When an isolated Sn adatom on clean β-Mo2N(001) is calculated with r2SCAN+rVV10 (remark: this method missed its lab check on barriers; the slab's magnetism may be an artefact), the lowest-barrier direction's hop activation energy is 1.105 eV.

When one Ag adatom on the Au(111) surface biaxially compressed by 3% is calculated with GGA-PBEsol (remark: not checked against measurements), the lowest-barrier direction's hop activation energy is 0.061 eV.

We ran GGA-PBEsol on a single Au adatom on monolayer h-BN under 3% of biaxial tension (remark: the same calculation in r2SCAN+rVV10 missed its lab check on barriers) and found that its lowest-barrier direction's hop activation energy is 0.041 eV.

We ran RPBE on a lone W ad-atom on Nb(110) (remark: the same calculation in r2SCAN+rVV10 missed its lab check on barriers) and found that its lowest-barrier direction's hop activation energy is 0.523 eV.